[PBEsol ΔSCF on r2SCAN+rVV10 geometries] gaseous tris(acetylacetonato)cobalt (Co(acac)3), C atom (bonded to O and 2 C; one of 6 alike), gas phase, single molecule: carbon 1s ionisation energy referred to the vacuum level and calibrated against one measured line = 291.61 eV, ΔE_B(C 1s) relative to C bound to 4 H in CH4(g) = 0.77 eV
[r2SCAN ΔSCF on r2SCAN+rVV10 geometries] α-cristobalite SiO2(101) with 4.9 single silanols per nm², C atom (in C8H21HfN2O2; bonded to 2 H, N and C; one of 2 alike) of the adsorbed product of the step O-Hf(NEtMe)3* + glycol → O-Hf(NEtMe)2(OCH2CH2OH)* + HNEtMe (earlier: Hf(NEtMe)4 binds at O-H and loses NEtMe as HNEtMe), coverage 0.61 per nm² (remark: its lab check passed, but had no case like this; the product may have lower forms): C 1s core-level binding energy (CLBE, from the surface's pre-adsorption vacuum level, aligned to one measured peak) = 290.82 eV